At the r2SCAN level, CrB (space group Pnma) shows a highest spin moment in any atom-centred sphere of 1.07 Bohr magnetons.
At the r2SCAN+rVV10 level, Ni2SbTe (space group P-3m1) shows an electric field gradient V_zz at Sb of 12.8 ×10²¹ V/m², an asymmetry parameter η of the Sb EFG tensor of 0.00, a size of the Sb NMR quadrupolar coupling C_Q of 168 MHz, a highest ν_NQR(Sb) of 50.4 MHz, an electric field gradient V_zz at Te of -12.8 ×10²¹ V/m² and an asymmetry parameter η of the Te EFG tensor of 0.00.
At the r2SCAN level, CrNi₉In₂ (space group P4/mmm) shows a compression modulus of 180 GPa.
At the r2SCAN level, V2RhIr5 (space group Amm2) shows an elastic stiffness constant C11 of 664 GPa, an elastic stiffness constant C12 of 185 GPa, an elastic stiffness constant C13 of 186 GPa, an elastic stiffness constant C22 of 623 GPa, an elastic stiffness constant C23 of 198 GPa and an elastic stiffness constant C33 of 618 GPa.
At the r2SCAN level, Ir₂WAl (space group P4/mmm) shows a density of states at the Fermi level of 0.21 per eV per atom.
According to r2SCAN, wurtz-stannite Cu₂MnSiS₄ has an elastic stiffness constant C44 of 26.4 GPa, an elastic stiffness constant C55 of 26.5 GPa and an elastic stiffness constant C66 of 27.7 GPa.
According to r2SCAN+U, CaMnTeO₆ (space group P3̄1c) has a θ_CW of -6.8 K.
At the r2SCAN level, CaPdSn₃ (space group I4mm) shows an average Ca Bader charge of 1.45 e, an average Pd Bader charge of -0.98 e and an average Sn Bader charge of -0.16 e.
According to r2SCAN, Ta₂VFe₅B₂ (space group P4/mbm) has a saturation magnetisation μ_0M_s of 0.036 T and a degree of spin polarisation at the Fermi energy of 4 %.
According to r2SCAN, K₂UPuO₆ (space group Fm3̄m) has an E_hull of 41 meV/atom, a crystal binding energy relative to isolated atoms of 5.78 eV/atom, a density of 6.84 g/cc and a DFT+SOC formation energy of -3.072 eV/atom.
At the r2SCAN level, Sc₃PdPtIn₃ (space group P6̄) shows an interband ε_2 at 0.5 eV of 51, an interband ε_2 at 0.75 eV of 34, an interband ε_2 at 1 eV of 43, an interband ε_2 at 1.25 eV of 39, an interband ε_2 at 1.5 eV of 29 and an interband ε_2 at 2 eV of 17.
At the r2SCAN level, LaYSi (space group I4/mmm) shows an interband ε_2 at 3 eV of 11 and an interband ε_2 at 5 eV of 8.9.
At the r2SCAN + SOC level, BiGaAl2O6 (space group C2/c) shows a spin splitting ΔE_VB of 0.00 meV, a spin-splitting parameter α of the valence band of 0.00 eV Å, a conduction-band spin splitting of 0.00 meV and a linear spin-splitting coefficient of the conduction band of 0.00 eV Å.
According to r2SCAN, P (space group Imma) has a CIE L* of 84, a colour parameter a* of -1, a CIELAB yellow-blue coordinate b* of 1 and a CIELAB chroma of 2.
At the r2SCAN level, CsTa₂(P₃O₁₀)(PO₄)₂ (space group P1̄) shows a CBM effective mass of 2.10 mₑ.
According to r2SCAN, Ti6AlSb2 (space group P-62m) has an average Ti Bader charge of 0.93 e, an average Al Bader charge of -1.86 e and an average Sb Bader charge of -1.87 e.